First-principles data

rev-vdW-DF2 predicts that GaAl3P3Sb (space group P3m1) has a mean atomic volume of 22.9 Å3/atom.
LDA gives triclinic LiS8 (space group P-1, No. 2) (at 1.5 GPa) a mean atomic volume of 18.3 Å3/atom.
HSE06 gives Sr3Ag2Mg2P4 (space group P-3m1) (remark: without LO-TO splitting) an ω_max(Γ) of 345 cm⁻¹.
LDA predicts that CaAlAg4 (space group F-43m) has a formation energy per atom of -0.17 eV per atom.
r2SCAN+D3(BJ) predicts that K5CuO4 (space group C2/m) (remark: doubtful) has a hole effective mass mh* harmonically averaged over directions of 3.414 mₑ.
PBEsol+U gives ZnCrP2O7 (space group P1) a highest spin moment of any atom of 3.749 Bohr magnetons.
r2SCAN gives In3Ga5As8 (space group R3m) (remark: without LO-TO splitting) an ω_max(Γ) of 274 cm⁻¹.
r2SCAN predicts that Cs3Ag2Cl2Br3 (space group I4/mmm) (-2% uniaxial strain along [110]) (remark: without LO-TO splitting) has an ω_max(Γ) of 205 cm⁻¹.
HSE06 gives tetragonal InFrO2 (space group I-42d, No. 122) a calculated band-gap energy of 3.14 eV.
PBEsol predicts that cubic SnPt7 (space group Fm-3m, No. 225) has a mean atomic volume of 15.5 Å3/atom.
HSE06 gives trigonal Mo3TiSi2C6 (space group P3m1, No. 156) (-1.5% uniaxial strain along [0001]) a calculated band-gap energy of 0.00 eV.
MACE-MPA-0 (machine-learned potential) gives Hf2ZrTiO8 (space group Cmmm) a mean atomic volume of 12.4 Å3/atom.